Calculated properties

PET-OMAD-S (machine-learned potential) run on SbTe [Fm-3m, No. 225] finished: ΔHf = -0.01 eV/atom
rev-vdW-DF2 run on Zr3MoSe4Te4 [P3m1] finished: average volume per atom = 26.3 Å³ per atom